Calculated properties

- Ge7Si (P3m1): PBE0 calculated direct gap E<sub>g</sub>,dir 1.324 eV
- SnTiSrBaO<sub>6</sub> (F-43m), -3% biaxial strain parallel to (001): HSE06+D3(BJ)-ATM calculated direct gap E<sub>g</sub>,dir 5.122 eV
- Ta<sub>2</sub>LiKO<sub>6</sub> (C2), -1% biaxial strain parallel to (010): PBEsol calculated direct gap E<sub>g</sub>,dir 4.335 eV
- Ge4S2SeTe (Cm), -1.5% uniaxial strain along [001]: PBEsol calculated direct gap E<sub>g</sub>,dir 0.260 eV
- Tl<sub>2</sub>Cs<sub>2</sub>Br<sub>3</sub>Cl<sub>3</sub> (Fmm2), uniaxially strained by +1.6% along [010]: r2SCAN+D4 calculated direct gap E<sub>g</sub>,dir 1.557 eV
- Ti<sub>2</sub>ZrSr<sub>3</sub>O<sub>9</sub> (P4/mmm): PBE calculated direct gap E<sub>g</sub>,dir 2.092 eV
- BaTe2 (I4/mcm), +2% biaxial strain in the (001) plane: PBE calculated direct gap E<sub>g</sub>,dir 1.159 eV
- Ti<sub>2</sub>ZrHfSe<sub>8</sub> (C222), -1.5% biaxial strain parallel to (010): GFN1-xTB (tight binding) (remark: doubtful: the gap is so narrow that the bands may be crossed or inverted) calculated direct gap E<sub>g</sub>,dir 0.026 eV
- Ga3Al2Sb5 (R3m), +1.5% uniaxial strain along [11-20]: PBE (remark: doubtful: the gap is so narrow that the bands may be crossed or inverted) calculated direct gap E<sub>g</sub>,dir 0.017 eV; vs experimental value: Al0.4Ga0.6Sb (alloy, F-43m): band gap 1.16 eV (300 K, cast ingot, p-type 8.6e17 to 2.8e18 cm-3, optical)
- ZnCdS<sub>2</sub> (R3m): GW (G0W0 from PBEsol) calculated direct gap E<sub>g</sub>,dir 2.352 eV
- BaO<sub>2</sub> (I4/mmm), lattice parameters set to SrO<sub>2</sub> values: LDA calculated direct gap E<sub>g</sub>,dir 2.302 eV
- ScRbO<sub>2</sub> (P6<sub>3</sub>/mmc), -4.5% biaxial strain parallel to (0001): PBE calculated direct gap E<sub>g</sub>,dir 3.882 eV